Calculated properties

Within DFT (LDA), Rb₃BiCl₆ in #225 (on the lattice of Cs3BiCl6) is found to have a calculated bandgap energy of 3.68 eV.